An In atom (bonded to 5 O at 2.06 to 2.15 Å) in low-density a-InGaZnO$_4$ (ρ = 5.24 g/cm³) (no defects, quench #1) was studied in r2SCAN meta-GGA (remark: such values missed their lab check, which had only other elements; a learned potential made the glass), where its ¹¹⁵In nuclear quadrupole coupling constant (C_Q) equals 219 MHz and its asymmetry parameter η of the electric field gradient tensor equals 0.48.
Within LAK on r²SCAN geometries, an In atom (with a share of the trapped electrons; neighbours O at 2.15, 2.15, 2.20 and 2.54 Å; nearest metal Ga at 2.84 Å; 1.81 Å from the defect) at an O vacancy (charge 0; the missing O was bonded to 2 In and 1 Ga; nearest metals Ga at 1.5 Å, In at 1.8 Å, In at 2.5 Å, Ga at 3.4 Å and Zn at 3.5 Å) in amorphous oxide with a metal composition of In:Ga:Zn = 3:1:2 (remark: such values missed their lab check, which had only other elements; a learned potential made the glass) is found to have a ¹¹⁵In nuclear quadrupole coupling constant (C_Q) of -283 MHz and an asymmetry parameter η of the electric field gradient tensor of 0.64.
Within r2SCAN meta-GGA, an In atom (bonded to 5 O at 1.97 to 2.38 Å) in amorphous In$_2$O$_3$ (no defects, quench #4) (remark: such values missed their lab check, which had only other elements; a learned potential made the glass) is found to have a ¹¹⁵In nuclear quadrupole coupling constant (C_Q) of -392 MHz and an asymmetry parameter η of the electric field gradient tensor of 0.44.
Within LAK on r²SCAN geometries, an In atom (bonded to 6 O and 1 H; to 6 O without the defect; 2.02 Å from the defect) at interstitial H (charge -1; as H on metal; nearest metals In at 1.8 Å, In at 2.0 Å, Ga at 2.8 Å, In at 3.1 Å and Zn at 3.2 Å) in amorphous oxide with a metal composition of In:Ga:Zn = 2:2:1 (remark: such values missed their lab check, which had only other elements; a learned potential made the glass; usually not the lowest form at this charge) is found to have a ¹¹⁵In nuclear quadrupole coupling constant (C_Q) of 153 MHz.
Within HSE06 on r²SCAN geometries, an In atom (bonded to 5 O; 3.54 Å from the defect) at an O vacancy holding two H (charge 0; as two H on metals; the missing O was bonded to 4 In; nearest metals In at 1.9 Å, In at 2.4 Å, In at 2.6 Å, In at 3.5 Å and In at 3.6 Å) in amorphous oxide with a metal composition of In:Ga:Zn = 2:1:1 (remark: such values missed their lab check, which had only other elements; a learned potential made the glass; includes a lasting rearrangement of the glass) is found to have a ¹¹⁵In nuclear quadrupole coupling constant (C_Q) of -257 MHz.
Within HSE06 on r²SCAN geometries, an In atom (bonded to 6 O at 2.13 to 2.20 Å) in amorphous In-Zn oxide (In:Zn = 5:1) (defect-free, quenched sample 2) (remark: such values missed their lab check, which had only other elements; a learned potential made the glass) is found to have a ¹¹⁵In nuclear quadrupole coupling constant (C_Q) of -106 MHz.
An In atom (bonded to 6 O; 3.92 Å from the defect) at interstitial H (charge -1; as a hydroxyl; nearest metals Zn at 2.2 Å, Zn at 2.4 Å, Zn at 2.4 Å, Zn at 2.4 Å and Zn at 2.4 Å) in amorphous In-Zn oxide (In:Zn = 1:3) was studied in r2SCAN meta-GGA (remark: such values missed their lab check, which had only other elements; a learned potential made the glass; it may ionize in a larger cell; metals trap two of the electrons, and in HSE06 such forms are almost never as stable as charge +1), where its ¹¹⁵In nuclear quadrupole coupling constant (C_Q) equals 142 MHz and its asymmetry parameter η of the electric field gradient tensor equals 0.65.
Within r2SCAN meta-GGA, an In atom (bonded to 6 O at 2.10 to 2.26 Å) (the higher in coupling of 2 such) in amorphous In-Ga-Zn oxide (In:Ga:Zn = 10:1:1) (defect-free, quenched sample 1) (remark: such values missed their lab check, which had only other elements; a learned potential made the glass) is found to have a ¹¹⁵In nuclear quadrupole coupling constant (C_Q) of 195 MHz and an asymmetry parameter η of the electric field gradient tensor of 0.18.
An In atom (bonded to 5 O; 3.72 Å from the defect) at an O vacancy holding one H (charge -1; as H on metal; the missing O was bonded to 1 In and 2 Ga; nearest metals In at 1.5 Å, Ga at 1.7 Å, Ga at 2.7 Å, Ga at 3.5 Å and In at 3.7 Å) in amorphous In-Ga-O with In:Ga = 1:1 was studied in LAK on r²SCAN geometries (remark: such values missed their lab check, which had only other elements; a learned potential made the glass; metals trap two of the electrons, and in HSE06 such forms are almost never as stable as charge +1), where its ¹¹⁵In nuclear quadrupole coupling constant (C_Q) equals 148 MHz.
Within HSE06 on r²SCAN geometries, an In atom (bonded to 6 O at 2.12 to 2.44 Å) in amorphous oxide with a metal composition of In:Ga:Zn = 5:1:3 (no defects, quench #2) (remark: such values missed their lab check, which had only other elements; a learned potential made the glass) is found to have a ¹¹⁵In nuclear quadrupole coupling constant (C_Q) of -190 MHz.
Within r2SCAN meta-GGA, an In atom (with a share of the trapped electrons; neighbours O at 2.13, 2.17 and 2.25 Å; nearest metal Zn at 2.64 Å; 1.4 Å from the defect) at an O vacancy (charge 0; the missing O was bonded to 2 In and 2 Zn; nearest metals In at 1.4 Å, Zn at 2.2 Å, Zn at 2.6 Å, Zn at 2.6 Å and In at 2.7 Å) in amorphous In-Ga-Zn oxide (In:Ga:Zn = 5:1:6) (remark: such values missed their lab check, which had only other elements; a learned potential made the glass; the sign means little, as η is near 1) is found to have a ¹¹⁵In nuclear quadrupole coupling constant (C_Q) of 249 MHz and an asymmetry parameter η of the electric field gradient tensor of 0.96.
An In atom (bonded to 6 O; 3.80 Å from the defect) at an O vacancy (charge +2; the missing O was bonded to 4 In; nearest metals In at 2.1 Å, In at 2.2 Å, In at 2.4 Å, In at 2.8 Å and Zn at 3.0 Å) in amorphous In-Zn-O with In:Zn = 1:2 was studied in LAK on r²SCAN geometries (remark: such values missed their lab check, which had only other elements; a learned potential made the glass; includes a lasting rearrangement of the glass), where its ¹¹⁵In nuclear quadrupole coupling constant (C_Q) equals 232 MHz.
Within LAK on r²SCAN geometries, an In atom (bonded to 5 O; 3.31 Å from the defect) at interstitial H (charge -1; as a hydroxyl; nearest metals Zn at 2.6 Å, Ga at 2.6 Å, Ga at 2.7 Å, In at 3.3 Å and In at 3.3 Å) in amorphous oxide with a metal composition of In:Ga:Zn = 1:3:2 (remark: such values missed their lab check, which had only other elements; a learned potential made the glass; metals trap two of the electrons, and in HSE06 such forms are almost never as stable as charge +1) is found to have a ¹¹⁵In nuclear quadrupole coupling constant (C_Q) of 283 MHz.
An In atom (bonded to 5 O; to 6 O without the defect; 3.95 Å from the defect) at interstitial H (charge -1; as a hydroxyl; nearest metals In at 2.7 Å, In at 2.8 Å, In at 2.9 Å, In at 3.0 Å and Zn at 3.1 Å) in amorphous oxide with a metal composition of In:Ga:Zn = 3:1:1 was studied in LAK on r²SCAN geometries (remark: such values missed their lab check, which had only other elements; a learned potential made the glass; metals trap two of the electrons, and in HSE06 such forms are almost never as stable as charge +1; includes a lasting rearrangement of the glass), where its ¹¹⁵In nuclear quadrupole coupling constant (C_Q) equals 156 MHz.
An In atom (bonded to 5 O; to 6 O without the defect; 3.01 Å from the defect) at interstitial H (charge +1; as a hydroxyl; nearest metals Ga at 2.4 Å, Zn at 2.6 Å, Zn at 2.8 Å, Ga at 2.8 Å and In at 3.0 Å) in amorphous oxide with a metal composition of In:Ga:Zn = 1:1:2 was studied in LAK on r²SCAN geometries (remark: such values missed their lab check, which had only other elements; a learned potential made the glass), where its ¹¹⁵In nuclear quadrupole coupling constant (C_Q) equals 317 MHz.
An In atom (bonded to 5 O at 2.09 to 2.16 Å) in amorphous oxide with a metal composition of In:Ga:Zn = 4:1:1 (no defects, quench #1) was studied in r2SCAN meta-GGA (remark: such values missed their lab check, which had only other elements; a learned potential made the glass), where its ¹¹⁵In nuclear quadrupole coupling constant (C_Q) equals 177 MHz and its asymmetry parameter η of the electric field gradient tensor equals 0.57.
An In atom (bonded to 5 O; to 6 O without the defect; 2.53 Å from the defect) at an O vacancy (charge 0; the missing O was bonded to 3 In and 1 Ga; nearest metals In at 1.3 Å, Ga at 2.0 Å, In at 2.4 Å, In at 2.5 Å and Zn at 3.1 Å) in amorphous In-Ga-Zn oxide (In:Ga:Zn = 1:2:1) was studied in r2SCAN meta-GGA (remark: such values missed their lab check, which had only other elements; a learned potential made the glass), where its ¹¹⁵In nuclear quadrupole coupling constant (C_Q) equals 172 MHz and its asymmetry parameter η of the electric field gradient tensor equals 0.58.
Within LAK on r²SCAN geometries, an In atom (bonded to 5 O; 3.93 Å from the defect) at interstitial H (charge -1; as H on metal; nearest metals Ga at 1.5 Å, Ga at 2.3 Å, Zn at 2.5 Å, Zn at 3.0 Å and Ga at 3.1 Å) in amorphous oxide with a metal composition of In:Ga:Zn = 1:1:4 (remark: such values missed their lab check, which had only other elements; a learned potential made the glass; usually not the lowest form at this charge) is found to have a ¹¹⁵In nuclear quadrupole coupling constant (C_Q) of 61 MHz.
An In atom (bonded to 5 O at 2.15 to 2.30 Å) in amorphous In-Ga-O with In:Ga = 3:1 (no defects, quench #3) was studied in HSE06 on r²SCAN geometries (remark: such values missed their lab check, which had only other elements; a learned potential made the glass), where its ¹¹⁵In nuclear quadrupole coupling constant (C_Q) equals 257 MHz.
Within HSE06 on r²SCAN geometries, an In atom (bonded to 4 O; 3.99 Å from the defect) at an O vacancy holding one H (charge -1; as H on metal; the missing O was bonded to 2 In and 1 Ga; nearest metals In at 1.9 Å, In at 2.1 Å, Ga at 2.9 Å, In at 3.1 Å and Ga at 3.2 Å) in amorphous In-Ga-Zn oxide (In:Ga:Zn = 4:2:3) (remark: such values missed their lab check, which had only other elements; a learned potential made the glass; it may ionize in a larger cell; metals trap two of the electrons, and in HSE06 such forms are almost never as stable as charge +1; includes a lasting rearrangement of the glass) is found to have a ¹¹⁵In nuclear quadrupole coupling constant (C_Q) of 385 MHz.